crystal, symmetry, case, method, remark, result
Nb3SiN, Cmcm, -, optB88-vdW, -, electronic DOS in a window of about ±0.2 eV centered on the Fermi energy 0.448 states/eV per atom
TiCo2Si, Fm-3m, "(110) surface, 6.0 Å film", GGA-PBEsol, -, electronic DOS in a window of about ±0.2 eV centered on the Fermi energy 0.740 states/eV per atom; spin polarisation near the Fermi level -2.82 %; largest on-site spin moment 0.213 Bohr magnetons
SnZnRh4Sc2, #166, "(10-10) surface, 3.8 Å thin film", vdW-DF, -, electronic DOS in a window of about ±0.2 eV centered on the Fermi energy 0.439 states/eV per atom
TiNb2C3, #12, "(010) surface, 9.3 Å thin film", WC, -, electronic DOS in a window of about ±0.2 eV centered on the Fermi energy 0.432 states/eV per atom
PtScY, #189, -, HSE, -, electronic DOS in a window of about ±0.2 eV centered on the Fermi energy 0.812 states/eV per atom
L12 Pt3In, Pm-3m, "(311) surface, 3.6 Å film", r2SCAN+SOC, -, electronic DOS in a window of about ±0.2 eV centered on the Fermi energy 0.834 states/eV per atom
Al5Rh4Ta, #123, "(110) surface, 6.2 Å thin film", r2SCAN+SOC, -, electronic DOS in a window of about ±0.2 eV centered on the Fermi energy 0.609 states/eV per atom
Sc4C2SbTe, P-6m2, "(11-20) surface, 5.2 Å film", GGA-PBEsol, -, electronic DOS in a window of about ±0.2 eV centered on the Fermi energy 0.570 states/eV per atom
Ir2CoNi, -, "(100) film, about 7 Å thick, with Fe for the outermost Co", HSE, doubtful, electronic DOS in a window of about ±0.2 eV centered on the Fermi energy 0.400 states/eV per atom; spin polarisation near the Fermi level 3.14 %
NbLi2F6, #162, "(10-10) surface, 17.1 Å thin film", vdW-DF3-opt2, -, electronic DOS in a window of about ±0.2 eV centered on the Fermi energy 1.520 states/eV per atom
Ga3ZnY3Ge2, #189, "(10-10) surface, 6.1 Å thin film", r2SCAN+SOC, -, electronic DOS in a window of about ±0.2 eV centered on the Fermi energy 0.286 states/eV per atom
Nb, #227, -, GGA-PBEsol, -, electronic DOS in a window of about ±0.2 eV centered on the Fermi energy 0.992 states/eV per atom